DFT results

hybrid DFT (HSE06) gives Li2CaS2 in P-3m1 a computed Eg^dir of 5.21 eV.
DFT (r2SCAN) predicts that Zr8O2N in P-3m1 has a cell volume per atom of 19 Å³ per atom.